Calculated properties

We ran r2SCAN on Lu4LaN5 (R-3m, no. 166) and found that its formation energy from the elements is -1.90 eV per atom.

We ran r2SCAN+rVV10 on HgCs3Br5 (Pnma, no. 62) and found that its formation energy from the elements is -1.57 eV per atom.

We ran r2SCAN+U on Cr2O5 (C2/m, no. 12) and found that its formation energy from the elements is -1.72 eV per atom.

When MgCa2P2 (Ibam, no. 72) is calculated with r2SCAN, the formation energy from the elements is -1.20 eV per atom.